Computed values

Within EAM (force field), Pd6AuCu (P4/mmm, no. 123) is found to have an elastic constant C44 of 67.64 GPa, a Poisson's ratio (Hill average) of 0.385, a longitudinal speed of sound in a polycrystal of 4.360 km/s, a transverse speed of sound in a polycrystal of 1.889 km/s and an elastic Debye temperature of 259.3 K.
HfTiS2Se2 (P-3m1, no. 164) (-1% biaxial strain in the (0001) plane) was studied in DFT (LDA), where its density of states within about 0.2 eV of the Fermi level equals 0.238 states/eV per atom.
MnPbF6 (P-1, no. 2) (on the lattice of MnSnF6) was studied in DFT-r2SCAN, where its elastic Debye temperature equals 196.8 K.
Within SCAN, Bi2CN2O2 (P-3m1, no. 164) is found to have a volume of 15.5 Å³/atom.
Within SevenNet-0 (machine-learned potential), Co8PtIr (P3m1, no. 156) is found to have a bulk modulus of 224 GPa.
CaLiBi (P4/nmm, no. 129) was studied in WC, where its formation energy equals -0.84 eV/atom.
Within DFT-PBEsol, Ga3B3As4P2 (P3m1) is found to have a formation energy of 0.01 eV/atom.
Within DFT-r2SCAN, TaWMo2C4 (P3m1) is found to have a lattice constant a of 2.945 Å, a lattice constant c of 11.37 Å, a density of 11.76 g/cm³, a mean distance to the nearest neighbour of 2.199 Å, a shortest distance from W to its first shell of neighbours of 2.183 Å and a longest distance from W to its first shell of neighbours of 2.217 Å.
NaLiMnS2 (Cm, no. 8) was studied in mBEEF, where its magnetic moment equals 0.00 μB/atom.
CrPt12Sn3 (P4/mmm, no. 123) was studied in optPBE-vdW, where its magnetic moment equals 0.18 μB/atom.
When unstrained AlAs (F-43m) is measured, the smallest direct gap is 3.01 eV (300 K). Within GW (G₀W₀@PBE), zinc-blende AlAs (F-43m) (-1% biaxial strain in the (001) plane) is found to have a theoretical smallest direct gap of 2.756 eV.
PdNiSi (P4/nmm, no. 129) was studied in RPA@r²SCAN, where its formation energy equals -0.59 eV/atom.